## cubic BPbSc₃ (Pm3̄m)
r2SCAN, Reuss's bound at 300 K results
Reuss bulk modulus at 300 K by r2SCAN: 81.2 GPa